Calculated properties

HSE06 run on indium gallium zinc oxide (InGaZnO4) (space group P2/m, monoclinic), fluorine interstitial (F_i), Ga and Zn ordered in rows, charge +2, spin 3/2, about Cs symmetry, nucleus: O with 1 Ga at 1.90 Å and 2 Zn at 2.03 Å, with the most spin finished: ¹⁷O HFC principal value A_ii (lowest in magnitude) = 15.3 MHz, principal component of A(¹⁷O) with the second-largest magnitude = 15.4 MHz, largest-magnitude principal value of the ¹⁷O hyperfine tensor = -84.0 MHz, core correction A_1c to the ¹⁷O Fermi-contact hyperfine coupling = 28.6 MHz
r2SCAN+rVV10 run on B-substituted wurtzite Al0.67Sc0.33N (16.7% cation-site substitution), (0001) film at 0% biaxial strain, one quasi-random Al24Sc16B8N48 cell, lowest unconstrained path found for polarization reversal in 48 formula units (remark: not checked against measurements) finished: polarization reversal barrier = 65.3 meV per formula unit
transition-state theory on rev-vdW-DF2//r2SCAN+rVV10 run on H-terminated Si(111) (one H per surface Si atom), etch step (*Si)SiI3 + HCl(g) → *SiH + SiI3Cl(g) (HCl breaking the last Si-Si back bond), 1.15 nm² cell (remark: r2SCAN+rVV10 missed its lab check on barriers; a lower path may exist) finished: log₁₀ of the barrier-crossing rate (s⁻¹ per free site) from the gas phase at 25 °C and 1 Torr = -29.0, log₁₀ of the barrier-crossing rate (s⁻¹ per free site) from the gas phase at 250 °C and 1 Torr = -15.4, log₁₀ of the barrier-crossing rate (s⁻¹ per free site) from the gas phase at 600 °C and 1 Torr = -8.0, base-10 logarithm of the first-order rate constant in s⁻¹ for reaction of the adsorbed reactant at 25 °C = -23.7, base-10 logarithm of the first-order rate constant in s⁻¹ for reaction of the adsorbed reactant at 250 °C = -8.6
rev-vdW-DF2 run on cyclopentadienyl (Cp) adlayer on Mo(321), 1.11 nm² cell (remark: not checked against measurements) finished: ΔE_f per adsorbate at 0.9 nm^-2 vs. CH4(g) and H2(g), mean = 3.10 eV, ΔE_f per adsorbate at 1.8 nm^-2 vs. CH4(g) and H2(g), mean = 3.18 eV, ΔE_f per adsorbate at 2.7 nm^-2 vs. CH4(g) and H2(g), mean = 3.37 eV, ΔE_f per adsorbate at 3.6 nm^-2 vs. CH4(g) and H2(g), mean = 3.84 eV
PBEsol ΔSCF on r2SCAN+rVV10 geometries run on OH-terminated α-cristobalite SiO2(101) bearing 4.9 single Si–OH groups per square nanometer, N atom (in C6H17HfN2O; bonded to 2 C and Hf; one of 2 alike) of the adsorbed product of the step O-Hf(NEtMe)3* + H2O → O-Hf(NEtMe)2(OH)* + HNEtMe (earlier: Hf(NEtMe)4 binds at O-H and loses NEtMe as HNEtMe), coverage 0.61 per nm² (remark: not checked against measurements; the product may have lower forms) finished: E_B(N 1s) − E_B(N 1s of N bonded to 2 C and one Hf in gaseous TEMAH) = -0.05 eV
r2SCAN+rVV10//rev-vdW-DF2 run on cyclo[C(CCHO)CCHCHCH]* + * → cyclo[C(CCH)CCHCHCH]* + O* over Rh(211) (remark: the same calculation in rev-vdW-DF2 missed its lab check; the slab's lower magnetic state isn't used) finished: forward activation barrier from the adsorbed reactant = 1.45 eV
r²SCAN run on Mg at the Σ9 (221)[1-10] symmetric tilt grain boundary in fcc Cu, one solute atom per 0.77 nm² (remark: not checked against measurements) finished: surface segregation energy from a substitutional site in bulk Cu, solute left at its as-cleaved site (negative if bound) = -0.56 eV
r2SCAN+rVV10 run on a free-standing (001) film of 4 cation layers cut from monoclinic (P21/c) Hf0.5Zr0.5O2, Hf and Zr in alternate planes, with 2 H2O taken up on each face per 27 Å² cell (remark: not checked against measurements; sensitive to the arrangement of H; the k-mesh can miss a band edge) finished: E_vac − E_CBM(bulk) at the surface with the higher vacuum level = 2.10 eV, bulk-referenced electron affinity (lower-vacuum-level side) = 1.92 eV
transition-state theory on ωB97M(2)//PBE0-D3(BJ) run on gas-phase reaction P(OiPr)3 → PH(OiPr)2 + Me2CO (remark: not checked against measurements) finished: log10 k∞ (s⁻¹) at 200 °C = -15.6, log10 k∞ (s⁻¹) at 300 °C = -10.5, log10 k∞ (s⁻¹) at 400 °C = -7.0
HSE06 run on Ta3N5 (space group Cmcm), Cl on N's site, on the 8f site with 3 Ta neighbours at a mean 2.01 Å, with the pure elements as reservoirs (remark: not checked against measurements) finished: defect formation enthalpy with the Fermi energy at midgap = -0.52 eV, lowest-formation-energy charge state at midgap = 2 e, E_f(q = +2, E_F = E_VBM) = -2.79 eV
HSE06 run on Al2O3/GaN(0001) interface, Al atom (bonded to 3 O at 1.78 to 1.82 Å and 1 Al at 2.58 Å; 1.8 Å from the defect's centre; 1.9 Å into the amorphous Al2O3 from the interface at the Ga face (0001) of GaN) at an O vacancy (charge 0; 2.7 Å into the amorphous Al2O3 from the interface at the Ga face (0001) of GaN) in a stack (remark: one small model of the interface; the glass has partly ordered) finished: ground-state IAO charge of Al = 0.94 e
HSE06 on r2SCAN+rVV10 geometries run on freestanding (100)-oriented rutile SnO2 (P42/mnm) film 3 cation layers thick, bare (remark: not checked against measurements) finished: specific surface energy (mean of both faces) = 1.32 J m-2, E − E_bulk(rutile, P42/mnm) = 838.0 meV per cation, abs(E_vac(top face) − E_vac(bottom face)) = 0.00 eV
r²SCAN run on O vacancy near the amorphous SiO2/amorphous InGaZnO4 interface, 0.8 Å into the amorphous InGaZnO4 from interface 1 (remark: one site in one model; one charge is only metastable; a lower structure may be missing; the same calculation in HSE06 missed its lab check) finished: defect level (+2/+1) above E_V of a-InGaZnO4 = 2.67 eV
transition-state theory on rev-vdW-DF2//r2SCAN+rVV10 run on a-Si3N4 with 4.3 NH2/nm² and 4.3 NH/nm², reaction N-H* + Ru(EtCp)2 → N-Ru(EtCp)* + EtCpH (Ru(EtCp)2 = bis(ethylcyclopentadienyl)ruthenium) at a full inhibitor layer of acetic acid (bound by AcOH + NH2* → C2H3O2* + NH3; 4.3 per nm²), less one molecule per cell,, 1.16 nm² cell, gas at 10 Pa (remark: not checked against measurements; a spectator ligand has slipped on or left its metal; an unconfirmed saddle; its edge-sharing tetrahedra may be unusually reactive; one patch of a glass that a learned potential made; the separated products may be too high; the slab has a lower form; with estimated vibrations) finished: log10 of net reaction events per site per second at 150 °C, disregarding competing reactions = -27.7, log10 of net reaction events per site per second at 250 °C, disregarding competing reactions = -22.7, log10 of net reaction events per site per second at 350 °C, disregarding competing reactions = -19.2
r2SCAN+rVV10//rev-vdW-DF2 run on the reaction Al(CH3)Cl* → AlCl* + CH3* on Al/Rh-terminated RhAl(110) (remark: this method puts whole depositions too far uphill) finished: reaction energy for separately adsorbed reactants and products = -0.09 eV
r2SCAN+rVV10 run on a 6-atom Ir cluster on bare WC(0001), ending in W, lowest flat-lying form finished: closest Ir···Ir contact within the cluster = 2.67 Å, d_min to surface W = 2.50 Å, total Bader charge of the cluster = -3.79 e, total Hirshfeld spin moment of the cluster = 1.2 Bohr magnetons, adhesion energy from a single-point free-cluster reference at the supported geometry (positive if bound) = 27.37 eV
r2SCAN+rVV10 run on orthorhombic (Pca2_1) Hf0.5Zr0.5O2(001) ferroelectric capacitor with Mo(110) electrodes at zero bias, 8 cation planes thick, ordered alloy, bcc Mo strained to fit the film, abrupt single-domain model, polarization counted from cubic fluorite, with 1 O removed for each outermost cation at its top interface (remark: not checked against measurements) finished: polarisation-induced change in mean electron barrier Δφ_n (both interfaces, up state minus down state) = -0.53 eV, E_up − E_down per unit area = 0.31 J m-2, V_TE at which both polarities are equally favorable in energy (first-order estimate) = -0.32 V
harmonic transition-state theory on optB88-vdW//rev-vdW-DF2 run on H-transfer step from adsorbed CH3C(CH)CHC(CH3)CH2O to the Ru(0001) surface, CH3C(CH)CHC(CH3)CH2O* → CH3C(C)CHC(CH3)CH2O* + H* (remark: the same calculation in rev-vdW-DF2 missed its lab check on barriers) finished: log10 of the forward rate coefficient in s⁻¹ at 200 °C = 11.4, log10 of the forward rate coefficient in s⁻¹ at 300 °C = 11.7, log10 of the forward rate coefficient in s⁻¹ at 400 °C = 12.0, log10(k_rev/s⁻¹) at 300 °C, per site at unit coverages = 7.8
r2SCAN+rVV10 run on Ge(100)-(2×1), with one H on each dimer atom, etch step (*Ge)2(*GeH)GeH + HCl(g) → (*Ge)2GeHCl + *GeH2 (HCl breaking the Ge-Ge dimer bond), 1.28 nm² cell finished: zero-point vibrational energy (ZPVE) correction to the barrier height from the adsorbed state = -0.06 eV, ΔZPE (separated reactants → TS) = -0.04 eV, zero-point energy term in the adsorption energy of the pre-reaction complex = 0.02 eV, ΔZPE_rxn (separated reactants → product) = 0.05 eV
r2SCAN+rVV10 run on amorphous Si44O66 (SiOₓ, x = 1.5), reaction Si-O + HF → Si-F + H-O of one molecule with one Si-O bond, at one 1.66 Å bond picked for a low transition state, with the attacked Si bonded to 3 O and 1 Si, and the leaving O to 2 Si at an angle of 121° to the bond (remark: barely checked against measurements; the glass is a bond-switching model; probably about 0.2 eV too low, to judge by coupled cluster on molecules; the highest of 2 saddles) finished: reaction barrier measured from the free molecule and the empty glass = 0.20 eV, reaction barrier measured from the molecule's most stable state beside the bond = 0.75 eV
ωB97M-V//ωB97X-D3(BJ) run on the gas-phase dissociative ionization e⁻ + InH2(NMe2) → InH(NMe2)⁺ + H + 2 e⁻ (remark: not checked against measurements) finished: 0 K thermochemical limit for the reaction = 9.56 eV
r2SCAN on r2SCAN+rVV10 geometries run on amorphous SiCN:H with a hydrogen content of 39 at.% (simulation cell Si36N22C28H54), reaction Si-CH3 + H2 → Si-H + CH4 of one molecule with one Si-CH3 bond, at one 1.87 Å bond picked as typical, with the attacked Si bonded to 2 N and 2 C, and the leaving C to 3 H and 1 Si at angles of 107°, 111° and 115° to the bond (remark: not checked against measurements; the glass is a bond-switching model) finished: initial-state energy (molecule next to the bond) referenced to the free gas and the bare glass = 0.00 eV
optB88-vdW//rev-vdW-DF2 run on Al3Ni2 (space group P-3m1, trigonal), (02-21) surface, outer planes as cut: Al2/Al/Ni/Ni at depths of 0.0/0.1/0.8/0.9 Å, axes: 4.0 × 4.0 × 4.9 Å (remark: not checked against measurements) finished: specific surface energy (at mid-range chemical potentials) = 1.82 J m-2
LAK on r2SCAN geometries run on amorphous In-Ga-Zn-O (In:Ga:Zn = 1:1:4), O atom (bonded to 1 Ga and 2 Zn; 3.34 Å from the defect) at interstitial H (charge -1; as a hydroxyl; nearest metals Zn at 2.4 Å, Zn at 2.4 Å, Ga at 3.1 Å, In at 3.4 Å and Ga at 3.4 Å) (remark: such values missed their lab check; a learned potential made the glass; metals trap two of the electrons, and in HSE06 such forms are almost never as stable as charge +1) finished: ¹⁷O C_Q = 4.67 MHz
r²SCAN run on Si dangling bond (three Si back bonds) near the interface of ZrO2/SiO2/Si(001), 0.7 Å into the Si from interface 4, the lower (001) face of Si against SiO2, Fermi level at the VBM of Si, against H2 molecules (remark: one site in one model; a lower electronic state wasn't relaxed; not checked against measurements) finished: E_form(q = +1) with respect to the H-passivated site = 1.19 eV
r²SCAN run on Be substituting for Ti in amorphous Ti42C17N41, mean over sites (remark: not checked against measurements; a learned potential made the glass; some hops differ from the host atom's; sites were chosen for an easy hop of the host's atom) finished: attractive interaction energy with a neighbouring Ti vacancy (negative if repulsive) = 0.20 eV, ΔE_a vs Ti self-diffusion, vacancy hop (barrier difference − binding) = -0.57 eV
LAK on r2SCAN geometries run on amorphous In-Ga-Zn oxide (In:Ga:Zn = 1:3:2), O atom (bonded to 2 Ga and 1 Zn at 1.84 to 2.01 Å), defect-free, quenched sample 1 (remark: such values missed their lab check; a learned potential made the glass) finished: ¹⁷O C_Q = 5.79 MHz
r2SCAN + T-matrix and Boltzmann transport run on α-gallia (space group R-3c, rhombohedral), yttrium on the gallium site (Y_Ga), neutral, averaged over directions (remark: this method missed its lab check) finished: κ_L at room temperature with 1 × 10¹⁷ defects/cm³ = 16.3 W/m·K, lattice component of the thermal conductivity at room temperature with 1 × 10¹⁸ defects per cm³ = 16.3 W/m·K, k_L (300 K, defect conc. 1e19 cm⁻³) = 16.0 W/m·K, lattice thermal conductivity (LTC) with 1 × 10^20 defects/cm^3 at room temperature = 14.3 W/m·K, 300 K lattice thermal conductivity at a defect density of 1E21 cm-3 = 9.43 W/m·K
r2SCAN+rVV10 + harmonic transition-state theory on rescaled r2SCAN geometries and vibrations run on AlTiN2 (space group I4_1/amd, tetragonal), oxygen interstitial migration, at rest O takes a site of N and pushes that atom out, in the fastest direction, within the (001) plane, under 1 bar each of H2O and H2, as if the solution stayed dilute and no compound formed (remark: not checked against measurements) finished: common logarithm of the permeability coefficient in atoms per metre per second at 100 °C = -49.7, common logarithm of the permeability coefficient in atoms per metre per second at 400 °C = -18.7, common logarithm of the permeability coefficient in atoms per metre per second at 800 °C = -4.2
r2SCAN ΔSCF on r2SCAN+rVV10 geometries run on clean α-Al2O3(0001) slab, I atom (bonded to Si, and to Al of the surface) of intact adsorbed SiH2I2, coverage 0.73 per nm² (remark: not checked against measurements; at best metastable, as a reacted form is lower) finished: I 3d5/2 CLS vs. Si-bonded I in gas-phase SiH2I2 = -1.05 eV, initial-state contribution to the I 3d5/2 core-level shift relative to I bonded to Si in gas-phase SiH2I2 = 0.18 eV, electronic relaxation part of the iodine 3d5/2 XPS shift, referenced to I attached to Si in SiH2I2 vapour = -1.23 eV
r2SCAN+rVV10 run on P42/nmc tetragonal Hf0.5Zr0.5O2, Mg on 6.25% of cation sites, compensating O vacancies on 3.12% of O sites, clamped to the polar phase's (001) plane at -2% biaxial strain, in its own lowest orientation, one quasi-random Hf15Zr15Mg2O62 cell (remark: the tetragonal cell is distorted, and is tetragonal only on average) finished: effective coordination number of Mg = 4.9, d_mean(Mg), bond length = 2.043 Å, effective coordination number of Hf = 6.5, d_mean(Hf), bond length = 2.120 Å, effective coordination number of Zr = 6.8, d_mean(Zr), bond length = 2.149 Å
scalar-relativistic ωB97M-V run on lanthanum–osmium neutral-atom pair in isolation, lowest electronic state found, relative to the separate atoms (remark: not checked against measurements; lacks spin-orbit coupling, which matters here) finished: V(r = 1.8 Å) = -0.572 eV, V(r = 2 Å) = -3.778 eV